DFT results

compound, symmetry, case, functional, result
CrIr, #123, -, DFT (r2SCAN), unit-cell parameter a 2.652 angstrom; c-axis lattice parameter 3.664 angstrom; crystallographic density Dx 15.74 g cm⁻³; average nearest-neighbor distance 2.622 angstrom; Ir–neighbour distance averaged over the 12 closest atoms 2.632 angstrom
Al₃P₂Sb, #119, +2% biaxial strain in the (001) plane, DFT (r2SCAN), unit-cell parameter a 4.116 angstrom; c-axis lattice parameter 16.75 angstrom; crystallographic density Dx 3.097 g cm⁻³; average nearest-neighbor distance 2.457 angstrom; d_min(Sb–first shell) 2.621 angstrom; d_max from Sb to its first coordination shell 2.621 angstrom